Computed values

| compound | theory | remark | result |
|---|---|---|---|
| Hf on W's site in free-standing monolayer 2H-WS2 | r2SCAN+rVV10 | not checked against measurements | formation energy when neutral (from hcp Hf and bcc W) -0.60 eV |
| Al_Mo point defect in suspended monolayer 2H-MoS2 | DFT-HSE06 | a lower bound, as the guest's own compounds aren't counted; not checked against measurements | formation energy when neutral (Mo-rich, with Al from fcc Al) 3.44 eV; formation energy when neutral (S-rich, with Al from fcc Al) 0.51 eV |
| Ti_Se point defect in suspended monolayer 2H-WSe2 | r2SCAN+rVV10 | not checked against measurements | formation energy when neutral (from hcp Ti and solid Se) 2.85 eV |
| Bi_N defect in a freestanding h-BN monolayer | rev-vdW-DF2 | depends on the cell's size; not checked against measurements | formation energy when neutral (from solid Bi and N2 gas) 6.87 eV |